Calculated properties

PBEsol on HSE06 bands with spin–orbit coupling predicts that YSc2InN4 (No. 47) has an electron mobility averaged over all directions at 300 K of 196.3 cm2/V·s, an average in-plane electron mobility at 300 K (strain plane) of 267.8 cm2/V·s and an electron mobility perpendicular to the strained plane at 300 K of 53.38 cm2/V·s.
PBEsol on HSE06 bands with spin–orbit coupling gives Si5C3 (No. 121) (uniaxial strain ε = +1.5% along [001]) (remark: doubtful) an electron mobility averaged over all directions at 300 K of 2496 cm2/V·s, an electron mobility along the stress direction at 300 K of 1500 cm2/V·s, an electron mobility μ_e at 300 K averaged over directions normal to the stress axis of 2994 cm2/V·s, a direction-averaged hole drift mobility at 300 K of 227.8 cm2/V·s, a μ_p (∥ stress, 300 K) of 166.2 cm2/V·s and a 300 K mobility of holes averaged over directions perpendicular to the stress of 258.6 cm2/V·s.
PBEsol on HSE06 bands with spin–orbit coupling predicts that LiTiPdIn (F-43m) has an electron mobility averaged over all directions at 300 K of 46.19 cm2/V·s and a direction-averaged hole drift mobility at 300 K of 61.51 cm2/V·s.
PBEsol on HSE06 bands with spin–orbit coupling predicts that MgZnSSe (R3m) (-0.8% biaxial strain in the (10-10) plane) has an electron mobility averaged over all directions at 300 K of 433.0 cm2/V·s, an average in-plane electron mobility at 300 K (strain plane) of 418.9 cm2/V·s, an electron mobility perpendicular to the strained plane at 300 K of 461.2 cm2/V·s, a direction-averaged hole drift mobility at 300 K of 51.25 cm2/V·s, an average hole mobility in the strained plane at 300 K of 49.64 cm2/V·s and a component of the hole mobility tensor normal to the strained plane at 300 K of 54.46 cm2/V·s.
PBEsol on HSE06 bands with spin–orbit coupling gives Na5PS (P4/mmm) an electron mobility averaged over all directions at 300 K of 188.2 cm2/V·s, a 300 K electron mobility parallel to the basal plane of 192.6 cm2/V·s and an electron mobility (∥ c, 300 K) of 179.3 cm2/V·s.
PBEsol on HSE06 bands with spin–orbit coupling gives In2AlN3 (No. 164) (under biaxial strain of -1.6% in the (0001) plane) an electron mobility averaged over all directions at 300 K of 1389 cm2/V·s, an average in-plane electron mobility at 300 K (strain plane) of 1329 cm2/V·s, an electron mobility perpendicular to the strained plane at 300 K of 1507 cm2/V·s, a direction-averaged hole drift mobility at 300 K of 32.51 cm2/V·s, an average hole mobility in the strained plane at 300 K of 37.30 cm2/V·s and a component of the hole mobility tensor normal to the strained plane at 300 K of 22.93 cm2/V·s.
PBEsol on HSE06 bands with spin–orbit coupling predicts that wurtzite CdS (uniaxial strain ε = +2% along [0001]) has an electron mobility averaged over all directions at 300 K of 389.1 cm2/V·s, an electron mobility along the stress direction at 300 K of 403.1 cm2/V·s, an electron mobility μ_e at 300 K averaged over directions normal to the stress axis of 382.1 cm2/V·s, a direction-averaged hole drift mobility at 300 K of 24.44 cm2/V·s, a μ_p (∥ stress, 300 K) of 18.46 cm2/V·s and a 300 K mobility of holes averaged over directions perpendicular to the stress of 27.43 cm2/V·s. Experiment gives unstrained CdS (P63mc) an electron mobility of 0.03 m²/(V s) (300 K, drift mobility, intrinsic). Experiment gives unstrained CdS (hexagonal, P63mc) a hole mobility of 50 cm²/(V s) (300 K, highest reported).
PBEsol on HSE06 bands with spin–orbit coupling predicts that ScGa2AlN4 (No. 156) has an electron mobility averaged over all directions at 300 K of 855.8 cm2/V·s, a 300 K electron mobility parallel to the basal plane of 963.9 cm2/V·s, an electron mobility (∥ c, 300 K) of 639.6 cm2/V·s, an average in-plane electron mobility at 300 K (strain plane) of 963.9 cm2/V·s, an electron mobility perpendicular to the strained plane at 300 K of 639.6 cm2/V·s and a direction-averaged hole drift mobility at 300 K of 28.28 cm2/V·s.